## 2H-tungsten diselenide, defect pair of a rhenium atom occupying a tungsten lattice site and interstitial hydrogen, 2H phase, at the experimental lattice parameters, q = 0
r²SCAN results
average Bader charge of 4 Se atoms 2.2 Å from the defect center: -0.47 e
average Bader charge of 2 W atoms 2.6 Å from the defect center: 1.17 e
average Bader charge of 2 W atoms 3.4 Å from the defect center: 1.13 e
average Bader charge of 2 Se atoms 3.4 Å from the defect center: -0.45 e
average Bader charge of 2 Se atoms 3.5 Å from the defect center: -0.48 e
average Bader charge of 2 W atoms 4.1 Å from the defect center: 1.08 e

## zinc-blende ZnSe (F-43m), vacancy of Se next to a vacancy of Zn, charge 0, atom: Se with 3 Zn at 2.38 to 2.40 Å, 2.3 Å from the defect
r²SCAN results
ground-state partial charge on selenium from Bader analysis: -0.74 e
Se Bader charge variation ΔQ with respect to the perfect lattice: 0.06 e